{"formula": "RaSrMgMoO6", "sg": "No. 216", "case": "cell parameters taken from BaSrMgMoO6", "xc": "r2SCAN", "average nearest-neighbor distance ⟨dNN⟩ [Å]": 2.118, "average distance from the Ra site to its 12 nearest neighbors [Å]": 2.830}
{"formula": "intermetallic Ti2NiAg", "sg": "No. 123", "case": "cell parameters taken from Sc2NiAg", "xc": "r2SCAN", "average nearest-neighbor distance ⟨dNN⟩ [Å]": 2.775, "average distance from the Ti site to its 13 nearest neighbors [Å]": 2.969}
{"formula": "intermetallic LaNiCuZn", "sg": "No. 160", "case": "cell parameters taken from YNiCuZn", "xc": "r2SCAN", "average nearest-neighbor distance ⟨dNN⟩ [Å]": 2.512, "average distance from the La site to its 14 nearest neighbors [Å]": 3.082}
{"formula": "AlPO4", "sg": "No. 216", "case": "cell parameters taken from AlVO4", "xc": "HSE06", "average nearest-neighbor distance ⟨dNN⟩ [Å]": 1.618, "average distance from the P site to its 4 nearest neighbors [Å]": 1.569}